| compound | space group | case | theory | remark | result |
|---|---|---|---|---|---|
| tetragonal TaW5Mo2 | I4/mmm | neutral Mo vacancy (V_Mo), 32-atom supercell | DFT (r2SCAN) | - | average outward relaxation of the first-neighbor shell around the defect -0.021 angstrom; displacement d_max of the most displaced host atom 0.027 angstrom |
| InGa5Te3Se3 | - | neutral Te-on-Ga antisite defect (Te_Ga) (site 5 of 5) in a sheet, 36-atom supercell | hybrid DFT (HSE06) | doubtful | work function Φ 4.99 eV |
| orthorhombic K4Cu2AsSb | Amm2 | neutral As-on-Cu antisite defect (As_Cu), 32-atom supercell | DFT (r2SCAN) | - | average outward relaxation of the first-neighbor shell around the defect -0.034 angstrom; displacement d_max of the most displaced host atom 0.301 angstrom |
| Ga2Al3BN6 | R3 | - | M08-SO | - | calculated largest gap near E_F 7.634 eV; calculated energy separation between the highest filled and lowest empty states 7.634 eV |
| trigonal Ta2Sn2S7Se | P3m1 | neutral Ta-on-Sn antisite defect (Ta_Sn) (site 2 of 2), 48-atom supercell | rVV10 | - | electronic density of states near the Fermi level (within about 0.4 eV) 0.387 states/eV per atom |
| orthorhombic Ti3AuN | Cmcm | substitutional C impurity at the N site (C_N), substituted fraction x = 1/6 | DFT (PBEsol) | - | electronic density of states near the Fermi level (within about 0.4 eV) 0.759 states/eV per atom |
| (1 1 0) cubic La2InGa surface | Fm-3m | 16.2 Å thick | HSE12 | - | calculated energy gap 0.00 eV |
| V6AlFeN2 | Amm2 | - | MACE-MPA-0 (machine-learned potential) | - | volume 11.6 Å3/atom |
| tetragonal RhCu4Ag4 | I4/mmm | - | MACE-MPA-0 (machine-learned potential) | - | G_VRH 38.73 GPa; Young's modulus E in the Hill approximation 104.4 GPa; C11 185.8 GPa; C12 58.52 GPa; C13 98.91 GPa; C33 146.1 GPa |
| rhombohedral FeRu2B3 | R32 | - | hybrid DFT (HSE06) | - | formation energy per atom -0.12 eV per atom |
| (10-11) rhombohedral Pt2Sn5 surface | R-3m | 7.8 Å thick | hybrid DFT (HSE06) | - | work function Φ 4.28 eV |
| triclinic Rb2Sb2SSe3 | P1 | substitutional P impurity at the Se site (P_Se) (site 1 of 3), substituted fraction x = 1/12 | hybrid DFT (HSE06) | - | unit cell dimension a 6.864 angstrom; lattice parameter b 7.018 angstrom; lattice constant c 7.146 angstrom; mean distance between the dopant and its 2 nearest neighbours 2.521 angstrom; volume change per atom 0.220 % |
| orthorhombic HfZr2TiN2 | Amm2 | - | MS1 | - | electronic density of states near the Fermi level (within about 0.4 eV) 0.489 states/eV per atom |
| orthorhombic Ba4SeTe3 | Pmmm | - | r2SCANh | - | calculated largest gap near E_F 2.466 eV; calculated energy separation between the highest filled and lowest empty states 2.466 eV |
| Hf2FeSi2 | C2/m | As substituting for Si (next to 1 Fe, 7 Hf and 1 Si), 1 in 12 | DFT (r2SCAN) | - | substitution energy -0.03 eV |
| orthorhombic Sn7Ge2Si5 | Imm2 | substitutional Bi impurity at the Sn site (Bi_Sn) (site 6 of 7), substituted fraction x = 1/14 | r2SCAN+SOC | doubtful: it includes the strain energy of another functional's geometry | substitution energy 0.99 eV |